{"compound": "Ti3Cu2Al intermetallic", "space_group": "P4/mmm, #123", "method": "DFT (r2SCAN)", "closest Ti–Cu contact distance [Å]": 2.70, "shortest Al–Al distance [Å]": 2.79}
{"compound": "Zr4CoAg intermetallic", "space_group": "P4/mcc, #124", "method": "DFT (r2SCAN)", "closest Zr–Co contact distance [Å]": 2.69, "shortest Ag–Ag distance [Å]": 2.73}